| formula | symmetry | system | method | angle between two F–Si bonds at the central fluorine atom [°] |
|---|---|---|---|---|
| 4H-carborundum | - | fluorine-phosphorus pair (F_C–P_Si), 4H polytype, charge 0, C1 symmetry, atom: the defect's F, with 2 Si as neighbours | r²SCAN | 152 |
| diamond cubic elemental silicon | Fd-3m | fluorine-oxygen pair (F_i–O_i), charge +1, C1 but nearly Cs symmetry, atom: the defect's F, with 2 Si as neighbours | r²SCAN | 138 |